Calculated properties

orthorhombic La-Ag-Au compound LaAgAu<sub>2</sub> (Pmmn); r²SCAN; DOS at the Fermi level (SOC included): 0.42 per eV per atom